Ni₂Ge₂P(100) surface (P2₁/m, No. 11), spin-restricted by DFT-r2SCAN => work function 4.64 eV
Ta₂Te (P4/nmm, No. 129) by DFT-PBEsol => magnetic moment 0.00 μB per atom
LiCrSiO₄ (Cmcm, No. 63) by r2SCAN+U => crystal density 3.79 g/cm3, energy relative to competing phases 37 meV atom⁻¹
NaSnGe₄N₇ (P31c, No. 159), spin-restricted by DFT-r2SCAN => E_form -0.13 eV atom⁻¹
TlAl₇Cr₇GeSb₈O₄₈ (C2, No. 5) by r2SCAN+U => crystal density 5.84 g/cm3, energy relative to competing phases 41 meV atom⁻¹
Mn₂ThU₇N₁₆ (P4mm, No. 99) by DFT-r2SCAN => maximum local magnetic moment 2.41 μ_B, saturation magnetization 0.00 T, magnitude of the spin polarization at the Fermi level 0.00 %, energy change from FM to the most stable non-FM ordering -139 meV per magnetic atom
HgPtS2 (P21/c) by DD-r2SCANH with spin-orbit coupling => theoretical bandgap energy 1.91 eV
K3Hf4Ta2N9 (C2/m) by DFT-r2SCAN => modulus of elasticity in shear 86 GPa, Young's modulus E 213 GPa
CaEu2Zn (P4/mmm), (102) surface by DFT-r2SCAN => surface formation energy 0.65 J m⁻²
Al₇As₃P₂S₃(100) surface (Pmc2₁, No. 26) by r2SCAN+rVV10 => surface formation energy 0.81 J m⁻²
NaInSnTeSe₆ (C2, No. 5) by r2SCAN+rVV10 => crystal density 5.14 g/cm3, energy relative to competing phases 25 meV atom⁻¹, crystal binding energy relative to isolated atoms 3.11 eV atom⁻¹
ScBe₂ (P6/mmm, No. 191) by DFT-r2SCAN => crystal density 2.53 g/cm3, crystal binding energy relative to isolated atoms 3.93 eV atom⁻¹, total DOS at the Fermi energy 0.479 per eV per atom
hexagonal ZnTe (P6₃mc, No. 186) by DFT-r2SCAN => modulus of elasticity in shear 25 GPa, Young's modulus E 64 GPa [observed: ZnTe (F-43m): shear modulus 23.5 GPa, Young's modulus 61.1 GPa]
MgV3O7 (Pnma) by r2SCAN+U => E_form -2.57 eV atom⁻¹
Mo₂SiS₆ (Cmm2, No. 35) by r2SCAN+rVV10 => magnetic moment 0.00 μB per atom
MgAl₄Sb₅ (I4̄, No. 82) by DFT-r2SCAN => cell volume per atom 30.3 Å^3/atom